When GaBiTe$_{2}$(10$\bar{1}$0) (R$\bar{3}$m, rhombohedral) (6.3 Å thick film) is calculated with TASK, the work function is 4.0 eV.
When the (11-20) surface of CoNiCu2 (R-3m) (6.2 Å film) is calculated with hybrid DFT (HSE06) (remark: doubtful: the cells may be in different spin or electronic states, so their differences needn't come from the stated change), the work function is 4.2 eV.
When a slab cut parallel to the (100) plane of CaPd$_{2}$InGa (film thickness ~9 Å, plane indexed on the ordered lattice, Si replacing the outermost Ga atoms) is calculated with HSE12, the work function is 3.8 eV.
When Nb$_{2}$Ti$_{3}$C$_{5}$(100) (C2/m, monoclinic) (8.9 Å thick film) is calculated with DFT (r2SCAN), the work function is 3.9 eV.
When I substituting for Te (6-fold site) in a sheet of GdTe3 (1 in 24) is calculated with HISS (remark: doubtful), the work function is 5.1 eV.
When the (101) surface of CoNi4Cu (P4/mmm) (4.8 Å film) is calculated with DFT (PBEsol), the work function is 4.7 eV.
When BaSr$_{2}$Zn(110) (P4/mmm, tetragonal) (5.6 Å thick film) is calculated with optB88-vdW (remark: doubtful), the work function is 1.1 eV.
We ran DFT (PBEsol) on MoIr$_{2}$(010) (Cmcm, orthorhombic) (14.3 Å thick film) and found that its work function is 5.6 eV.